DFT results

Q: What does r²SCAN ΔSCF on r²SCAN+rVV10 geometries give for a surface O atom (bonded to 2 Ti, and to Si of the adsorbate; level with the adsorbate-free surface's top heavy atom) beside reacted SiMe3Cl (split into C3H9Si (on O) and Cl (on Ti)) on bare, unpassivated (101) surface of the anatase polymorph of TiO₂ (coverage = 0.86/nm2) (remark: its lab check passed, but had no case like this; other products may be lower)?
A: The O 1s core-electron binding energy (CEBE) from the adsorbate-free substrate's vacuum level on a scale anchored to one measured line is 536.72 eV, the oxygen 1s core-electron binding energy shift (ΔCEBE) from the same level in the substrate is 1.13 eV, the ΔBE_initial(O 1s) vs. substrate peak is 0.39 eV and the final-state (screening) contribution to the O 1s binding energy shift from the substrate line is 0.74 eV.

Q: What does transition-state theory on HSE06-D3(BJ)//r²SCAN+rVV10 give for the reaction Ru(tmm)(CO)3 → Ru(tmm)(CO)2* + CO (Ru(tmm)(CO)3 = tricarbonyl(trimethylenemethane)ruthenium) at a full inhibitor layer of (dimethylamino)trimethylsilane (bound by SiMe3(NMe2) + H* → SiC3H9* + C2H7N; 3.0 per nm²) on hydroxylated m-ZrO₂(-111) with 4.5 × 10¹⁴ bridging OH/cm² (A = 1.33 nm², P = 10 Pa) (remark: not checked against measurements; from a constrained structure, not a true saddle; with estimated vibrations)?
A: The Arrhenius activation energy Ea with the adsorbed state as initial state, T = 250 °C is 3.94 eV, the common logarithm of the forward reaction rate coefficient (per second, from the adsorbed state) at 250 °C is -25.0 and the base-10 logarithm of the reactive sticking coefficient, 250 °C is -38.8.

Task: estimate the CCSD(T)//ωB97X-D3(BJ) result for electron-attachment-induced dissociation of gaseous HI into I⁻ and a neutral hydrogen atom (remark: not checked against measurements).
Answer: Eth (thermochemical, 0 K) 0.02 eV

Q: What does PBEsol (partly with r²SCAN force constants) + T-matrix and Boltzmann transport give for a vacancy on Sn's site in rutile SnO₂ (BTE-RTA, T = 300 K, q = -4, n_def = 1e20 cm⁻³, carrier-phonon scattering not included) (remark: the same calculation in r2SCAN missed its lab check on dopants that give free carriers; the defect's scattering is probably a little low; the change in the bonds probably reaches beyond the atoms calculated; a lower structure may have been missed; this charge state may not be the stable one)?
A: The phonon frequency f_50 at 50% of the accumulated κph is 2.3 THz and the phonon mean-free-path threshold below which 50% of heat conduction occurs is 39 nm.

Q: What does rev-vdW-DF2 give for fluorine ingress at the Al/Sc-terminated (111) face of Al₃Sc (1.1 F nm⁻², initial state: lowest-energy site ≤ 2.15 Å deep, final state: lowest-energy site 2.15–4.3 Å deep) (remark: not checked against measurements)?
A: The overall electronic energy barrier (w/o ZPVE) is 0.43 eV, the ZPE-corrected barrier minus uncorrected barrier is 0 eV and the frequency factor at 300 °C is 2.4e+12 s⁻¹.

Task: estimate the r²SCAN+rVV10 result for t-Hf₀.₅Zr₀.₅O₂ (space group P42/nmc) co-doped with 6.25% Y and 6.25% Sc on cation sites plus 3.12% compensating V_O per O site (zero stress, one Hf₁₄Zr₁₄Y₂Sc₂O₆₂ special quasirandom structure (SQS)) (remark: the tetragonal cell is distorted, and is tetragonal only on average).
Answer: theoretical density 7.858 g/cm^3 and effective frequency of the polar phonons 241 cm-1

Q: What does HSE06 give for the Mn_Si defect in β-Si₃N₄ [P6₃/m] (charge -2, spin 5/2, about Cs symmetry, nucleus: N with 3 Si at 1.73 to 1.76 Å, 3.05 Å from the atom with the most spin)?
A: The ¹⁴N A-tensor eigenvalue of smallest magnitude is 0.35 MHz, the ¹⁴N principal hyperfine coupling constant (middle by magnitude) is 0.37 MHz, the largest-magnitude principal value of the ¹⁴N hyperfine tensor is 1.29 MHz and the core polarisation term of the ¹⁴N isotropic HFCC is -0.12 MHz.

Q: What does rev-vdW-DF2 on r²SCAN+rVV10 geometries give for the reaction P-O + H2O → P-OH + H-O of one molecule with one P-O bond in BPSG with an atomic ratio B:P:Si = 3:2:14 (modeled as Si₂₈B₆P₄O₇₅) (local environment of one typical 1.57 Å bond: 4 O around the attacked P, 1 P and 1 Si around the departing O, with a 127° bond angle at the latter) (remark: barely checked against measurements; the glass is a bond-switching model; other bonds change too; probably about 0.2 eV too low, to judge by coupled cluster on molecules; the highest of 3 saddles; the H passes by way of another atom; includes the molecule's move from another atom, where it may react more easily; a higher saddle may lie on the way)?
A: The activation energy Ea from the lowest-energy pre-reaction state at the bond is 1.68 eV.

Q: What does a collision-limit estimate on CCSD(T)//PBE0-D3(BJ) give for the gas-phase reaction GeH3F → GeH3 + F (remark: not checked against measurements)?
A: The log10 of the upper limit to the high-pressure-limit rate constant (s⁻¹) at 200 °C is -40.3, the log10 of the upper limit to the high-pressure-limit rate constant (s⁻¹) at 300 °C is -30.3 and the log10 of the upper limit to the high-pressure-limit rate constant (s⁻¹) at 400 °C is -23.2.

Task: estimate the scalar-relativistic r²SCAN result for the H + W system (two neutral atoms in free space) (lowest-energy state found, zero impact parameter, as a function of c.m. collision energy) (remark: not checked against measurements; lacks spin-orbit coupling, which matters here).
Answer: turning-point distance for a collision energy of 1 eV 1.194 Å, turning-point distance for a collision energy of 3 eV 1.118 Å, turning-point distance for a collision energy of 10 eV 0.961 Å, turning-point distance for a collision energy of 30 eV 0.765 Å and turning-point distance for a collision energy of 100 eV 0.544 Å

Q: What does PBEsol ΔSCF on HSE06 geometries give for a Si atom (bonded to 3 O at 1.70 to 1.74 Å; 1.7 Å from the defect's centre; 1.7 Å into the amorphous SiO2 from the interface) at an O vacancy (charge -1; spin moment 1 μB; 2.7 Å into the amorphous SiO2 from the interface) in a stack of SiO₂ film on Si₃N₄ (remark: atoms' shifts narrowly missed their lab check; one small model of the interface; the mean of any spin-split line; the frozen core made Si's shifts 12% too large in test molecules)?
A: The ΔBE (Si 2p, same atom, with defect minus without) is -3.06 eV.

Q: What does rev-vdW-DF2 give for the transfer of a 1,3-cyclohexadiene ligand from adsorbed RhO(chd) to the Rh(111) surface to leave adsorbed RhO (chd: 1,3-cyclohexadiene) (remark: DFT didn't follow the whole path)?
A: The breaking Rh-C bond distance at the TS is 2.05 Å, the magnitude of the TS imaginary frequency with the slab atoms held fixed is 118 cm-1, the Q_ads^TS (Bader, net) is -0.50 e and the ZPE difference between transition state and initial state is -0.07 eV.

Q: What does PBE0-D3(BJ) on r²SCAN+rVV10 geometries give for the reaction Si-O + H2 → Si-H + H-O of one molecule with one Si-O bond in amorphous SiOCN (hydrogen content 11 at.%, cell composition Si₄₀O₄₀N₁₈C₁₀H₁₄) (one representative 1.63 Å bond in a 126° Si–O–Si linkage, with 2 O, 1 N and 1 C ligands on the attacked Si and 2 Si on the leaving O) (remark: barely checked against measurements; the glass is a bond-switching model; probably about 0.2 eV too low, to judge by coupled cluster on molecules; the attacked bond doesn't fully break)?
A: The saddle-point energy (isolated molecule + pristine glass taken as zero) is 2.68 eV and the activation energy Ea from the lowest-energy pre-reaction state at the bond is 2.84 eV.

Q: What does ωB97X-D3(BJ) give for gaseous [(GaH3)2]⁺ (doublet, in loosely held pieces, cation of: gallium trihydride dimer)?
A: The lowest integrated spin density on a single H atom (Hirshfeld partitioning) is 0.00 and the maximum Hirshfeld spin population on a single H atom is 0.07.

Task: estimate the RPBE result for Pd at the Cu(111)/TiN(111) coincidence interface with Ti-terminated TiN (areal solute density 1/0.66 nm⁻², commensurate 4:3 surface cells, θ = 30°, ε(TiN) = -2.4%, -2.4%) (remark: not checked against measurements; an idealized interface, with no sites tried inside the TiN).
Answer: min E_seg vs. substitutional solute in bulk Cu (E_seg < 0: segregation favored) -0.27 eV

Q: What does rev-vdW-DF2 give for the surface reaction Al(CH₃)₃Cl(ads) + MoO₂Cl(ads) → Al(CH₃)₂Cl(ads) + MoO₂(CH₃)Cl(ads) on Mo(321) (remark: this method puts whole depositions too far uphill)?
A: The reaction energy with each species adsorbed separately is -0.76 eV.